Computed values

Formula & Space group & Functional & Enthalpy of formation [eV per atom] \\
\hline
Pt$_{2}$B & P6$_{3}$/mmc, hexagonal & rev-vdW-DF2 & -0.2 \\